Simulation summary

According to PBEsol, the neutral point defect V_Si (site 1 of 3) in monoclinic Ge3Si [Cm, #8] (cell size N_atoms = 36) has a mean outward shift of the defect site's first shell of neighbours of -0.254 Å and a largest shift of a host atom of 0.438 Å.